Simulation summary

1. Si(100)-(2×1), with one F on each dimer atom, one impact of a neutral 25 eV Ar atom, incident along the normal, on a line that passes 1.28 Å from F 1.5 Å above the top and 1.26 Å from Si at the top, slab at 0 K, depths below the host's highest atom, negative above it: r2SCAN molecular dynamics (remark: one trajectory, not a mean) projectile depth d(t = 33.6 fs) -1.32 Å, projectile depth d(t = 41.8 fs) -0.73 Å, projectile depth d(t = 80.9 fs) 0.07 Å, projectile depth d(t = 140 fs) -1.05 Å, projectile depth d(t = 161 fs) -1.59 Å, projectile depth d(t = 203 fs) -2.67 Å
2. gas-phase reaction V(NtBu)(OiPr)3 → V(NtBu)(OH)(OiPr)2 + propene: ωB97M-V//PBE0-D3(BJ) (remark: not checked against measurements) reaction enthalpy at 298 K 74.0 kJ/mol, ΔG_rxn at 298 K and 1 bar 15 kJ/mol, ΔG_rxn at 500 K and 1 bar -27 kJ/mol, ΔG_rxn at 700 K and 1 bar -70 kJ/mol
3. pristine TiN(100), reaction Ta(NMe2)5 → C10H29N5Ta* + H* (by C-H scission, with the H going to the surface's N; Ta(NMe2)5 = pentakis(dimethylamido)tantalum), surface cell area 1.16 nm²: RPBE//r2SCAN+rVV10 (remark: not checked against measurements) energy of the adsorbed products relative to the separated reactants 3.17 eV
4. IrO(OH)⁺ + O + 2e⁻ channel in electron ionization of gaseous IrO2(OH): ωB97M-V//ωB97X-D3(BJ) (remark: not checked against measurements) thermodynamic threshold (T = 0 K) 13.95 eV
5. gaseous TaCl2(NH2), name: amidodichlorotantalum: ωB97M-V//ωB97X-D3(BJ) (remark: a ground state's spin is unsure; spin-contaminated) proportion of Ta 5d character in the vertically ionised molecular orbital 71 %, proportion of Ta 6s character in the vertically ionised molecular orbital 25 %, r.m.s. radius of the orbital that loses an electron on vertical ionisation 1.5 Å
6. antiparallel bilayer of MoSi2N4 in AbBcBbA AcCbCcA stacking, bottom-up stacking notation, uppercase anions: r2SCAN+rVV10 (remark: not checked against measurements) energy relative to AbBcBbA BaAcAaB stacking 80.20 meV per unit cell, vertical separation between the closest atomic planes of neighboring layers 3.460 Å
7. cuprite cuprous oxide, interstitial Li: HSE distance between Li and its nearest neighbor O in the +1 charge state 2.09 Å, distance between Li and its nearest neighbor O in the 0 charge state 2.06 Å
8. the gas-phase dissociation TiCl3(OAc)⁻ → TiCl3⁻ + OAc: ωB97M-V//ωB97X-D3(BJ) (remark: not checked against measurements) energy of dissociation at 0 K 4.62 eV
9. O interstitial in low-density amorphous InGaZnO4 (5.53 g/cm³), at a site where it rests at charge 0 as a peroxide ion, with O bonded to Zn at 2.06 Å, Ga at 2.23 Å, In at 2.43 Å, and O bonded to Zn at 2.03 Å, In at 2.19 Å, Fermi level at the conduction band minimum, against ½O2: r²SCAN (remark: a learned potential made the glass; not checked against measurements, and a related check on crystals missed; one site in one model) defect formation energy, q = 0 0.65 eV, defect formation energy, q = -2 -0.83 eV
10. Al_5 cluster adsorbed on Pt(111), not reacted with the substrate: r2SCAN+rVV10 (remark: this method missed its lab check; the program warned about an electronic state) energy of the heaped or upright form less the flat-lying form 1.81 eV
11. conversion of Si(OH)2(CH3)2 and HF to SiF(OH)(CH3)2 and H2O in an aqueous medium, 1 mol dm⁻³ in pure water, undissociated forms, no explicit solvent: DLPNO-CCSD(T)/CBS//B3LYP-D4 plus ωB97M-V/SMD solvation (remark: checked against only a few measurements; the continuum hydrates HF too weakly) reaction Gibbs energy ΔrG at 25 °C -42.2 kJ/mol
12. gaseous BF3(NHMe2), name: (dimethylamine)trifluoroboron: ωB97M-V//ωB97X-D3(BJ) (remark: not checked against measurements) adiabatic ionisation potential (AIP) for forming the cation as weakly bound fragments 9.17 eV
13. gas-phase reaction HF + Si(NH2)3 → H + SiF(NH2)3, second reactant: a molecular model of a K centre, which is a threefold Si with an unpaired electron; surface modeled: silicon nitride: PW6B95-D3(BJ)//ωB97X-D3(BJ) (remark: not checked against measurements) enthalpy of reaction at 298 K -117.9 kJ/mol
14. 4H-silicon carbide, interstitial Ir, total magnetic moment 1 μB for q = +2 and 0 μB for q = +1, metastable configuration at q = +1: HSE (remark: one charge is never the lowest (negative U); a lower electronic state was found; such energies were too low in their lab check) vertical emission energy for radiative electron capture at charge state +2 0.88 eV, vertical excitation energy from the defect level to the CBM, initial charge state +1 2.29 eV, vertical emission energy for radiative hole capture at charge state +1 0.85 eV, vertical optical transition energy for hole ionization at q = +2 2.27 eV
15. gas-phase reaction YCp3 → YCp2 + Cp: CCSD(T)//PBE0-D3(BJ) (remark: not checked against measurements; the program warned about an electronic state) BDE_298 407.4 kJ/mol
16. (100) face of bare copper, ordered monolayer of the sulfonic acid C18H38O3S (R-SO3H → RSO3* + ½ H2, R = octadecyl), 4.51 molecules/nm², 2 per cell: rev-vdW-DF2 tail gauche bond count 0 per cell, avg. no. of bonds to substrate 3 per molecule, average O–Cu bond length (molecule–surface) 2.11 Å
17. uncovered monoclinic WO3 (001), etch step HF(g) → F (on 1 W) + H (on 1 O) (HF splitting its H-F bond, starting over W and O), 1.08 nm² supercell: r2SCAN+rVV10 F-H separation at the saddle point (bond broken in the reaction) 1.19 Å, lower-bound estimate of the imaginary harmonic frequency at the transition state 699 1/cm
18. amorphous Al2O3 surface with an OH density of 7.2 nm⁻², reaction [C6H6N]* + Mo(PhEt)2 → [C6H6N]Mo(PhEt)* + PhEt (Mo(PhEt)2 = bis(ethylbenzene)molybdenum) at a full inhibitor layer of aniline (bound by aniline + OH* → C6H6N* + H2O; 4.5 per nm²), at a gas pressure of 10 Pa, in a 1.11 nm² simulation cell: transition-state theory on rev-vdW-DF2//r2SCAN+rVV10 (remark: not checked against measurements; from a constrained structure, not a true saddle; one patch of a glass that a learned potential made; the slab has a lower form; with estimated vibrations) decadic logarithm of the reverse reaction rate constant, k in s⁻¹, at 250 °C -7.3, log10 of the reaction probability at 250 °C -42.2
19. one HF molecule on free-standing graphene with a divacancy whose 4 rim atoms are replaced by O: r2SCAN+rVV10 (remark: r2SCAN+rVV10 missed its lab check on the few such cases measured) potential energy at the permeation saddle point relative to infinite gas–sheet separation 3.04 eV, energy of the physisorbed state relative to the separated adsorbate and surface -0.360 eV, translocation barrier measured from the physisorption minimum 3.40 eV
20. amorphous TiO2 surface with an OH density of 4.1 nm⁻², tricarbonyl(trimethylenemethane)ruthenium adsorbed on a full inhibitor layer of butanethiol (bound by BuSH + OH* → C4H9S* + H2O; 2.7 per nm²), at a gas pressure of 10 Pa, in a 1.46 nm² simulation cell: transition-state theory on rev-vdW-DF2//r2SCAN+rVV10 (remark: not checked against measurements; one patch of a glass that a learned potential made; with estimated vibrations) log10 of the fractional coverage of physisorbed or chemisorbed intact molecules in equilibrium with the gas at 250 °C, not counting reactions -8.2
21. (111) face of germanium capped with hydrogen atoms, reaction SnCl4(g) + H* → SnCl3* + HCl(g) (exchange with a surface group; the two bonds swap partners) at a surface Ge atom, 1.25 nm² supercell: transition-state theory on r2SCAN+rVV10 (remark: not checked against measurements; a lower path may exist) decadic logarithm of the rate per available site in 1/s, from the gas phase over the barrier, at 1 Torr and 300 °C -8.1, decadic logarithm of the rate per available site in 1/s, from the gas phase over the barrier, at 1 Torr and 400 °C -6.5, decadic logarithm of the rate per available site in 1/s, from the gas phase over the barrier, at 1 Torr and 500 °C -5.4, base-10 logarithm of the rate constant (s⁻¹) at 300 °C, with the adsorbed state as the initial state 0.6, base-10 logarithm of the rate constant (s⁻¹) at 400 °C, with the adsorbed state as the initial state 2.5, base-10 logarithm of the rate constant (s⁻¹) at 500 °C, with the adsorbed state as the initial state 3.9
22. gas-phase reaction between SiH2I2 and atomic H yielding SiHI2 and H2 by abstraction: PW6B95-D3(BJ)//ωB97X-D3(BJ) enthalpy of reaction at 298 K -76.9 kJ/mol
23. bond-breaking step that turns adsorbed AlH(CH3)2F into adsorbed AlH(CH3)2 plus fluorine adatom on Al/Ir-terminated IrAl(110): RPBE//rev-vdW-DF2 (remark: a bond is so stretched that an adsorbate may be little more than its pieces) activation barrier relative to the adsorbed reactant 0.95 eV
24. (CH3)2NNH2* dissociation into N(CH3)2* and NH2* on F-precovered Ir(111) (9.7 F/nm²), supercell area of 1.03 nm²: optB88-vdW//rev-vdW-DF2 (remark: the same calculation in rev-vdW-DF2 missed its lab check on clean surfaces' barriers; the barrier may be too low, as DFT didn't follow the whole path; any barrier to entering the layer is left out) apparent activation energy relative to the gas-phase reactant -3.11 eV